With r²SCAN, we obtain for MoH (P63/mmc) a mean atomic volume of 8.7 A^3/atom.
With r²SCAN+rVV10, we obtain for TaNb2Te4 (P21/m) a mean atomic volume of 25.9 A^3/atom.
Calculations on LiCu2Al (Fm-3m) with GGA-PBEsol yield an ω_log of 17.8 meV and a λ × mean-squared phonon energy of 184 meV².
With HSE06, we obtain for gamma-MgH2 a calculated smallest direct band-gap energy Eg,dir of 4.89 eV.